First-principles data

OH-terminated amorphous SiO2 (4.1 OH nm⁻²), reaction Mo(CO)6 → Mo(CO)5* + CO at a full inhibitor layer of (dimethylamino)trimethylsilane (bound by SiMe3(NMe2) + H* → SiC3H9* + C2H7N; 2.8 per nm²), less one molecule per cell,, surface cell area 1.45 nm², p = 10 Pa by transition-state theory on r2SCAN+rVV10 (remark: not checked against measurements; one patch of a glass that a learned potential made; the slab has a lower form; with estimated vibrations) => log10(net TOF / s⁻¹) at 150 °C, without competing reactions -10.1, log10(net TOF / s⁻¹) at 250 °C, without competing reactions -8.2, log10(net TOF / s⁻¹) at 350 °C, without competing reactions -6.8